First-principles data

Task: estimate the HISS result for hydrogen interstitial in low-density a-InGaZnO₄ with a density of 5.53 g cm⁻³ (168-atom sample no. 2, Fermi level at the conduction band minimum, against ½H2) (remark: a learned potential made the glass; not checked against measurements; includes a lasting rearrangement of the glass).
Answer: defect formation energy at the lowest-energy site (q = -1, OH beside two trapped electrons) -0.01 eV